Within DFT-r2SCAN, Mg3Zr5 [Pmm2] (remark: metallic, and in good metals electrons carry most of the heat) is found to have a B/G of 2.41, a longitudinal sound velocity of 4.70 km s⁻¹, a transverse sound velocity of 2.43 km s⁻¹, an average sound velocity of 2.72 km s⁻¹, a Θ_D of 285 K and a glass limit of κ_lat of 0.66 W/(m·K).
Zr2BBi [No. 194] was studied in DFT-r2SCAN (remark: metallic, and in good metals electrons carry most of the heat), where its B/G equals 1.96, its longitudinal sound velocity equals 4.74 km s⁻¹, its transverse sound velocity equals 2.61 km s⁻¹, its average sound velocity equals 2.91 km s⁻¹, its Θ_D equals 320 K and its glass limit of κ_lat equals 0.76 W/(m·K).
Ta2WRh [No. 123] was studied in DFT-r2SCAN (remark: metallic, and in good metals electrons carry most of the heat), where its B/G equals 3.02, its longitudinal sound velocity equals 4.73 km s⁻¹, its transverse sound velocity equals 2.27 km s⁻¹, its average sound velocity equals 2.55 km s⁻¹, its Θ_D equals 299 K and its glass limit of κ_lat equals 0.80 W/(m·K).
Within r2SCAN+rVV10, C20H16MnN6O10 [No. 2] is found to have a B/G of 2.17, a longitudinal sound velocity of 4.14 km s⁻¹, a transverse sound velocity of 2.22 km s⁻¹, an average sound velocity of 2.47 km s⁻¹, a Θ_D of 350 K and a glass limit of κ_lat of 1.1 W/(m·K).